{"compound": "Al5 Mo1 Ru6(001) surface", "space_group": "Immm", "system": "19.0 Å film", "method": "DFT (r2SCAN)", "vacuum work function [eV]": 4.7}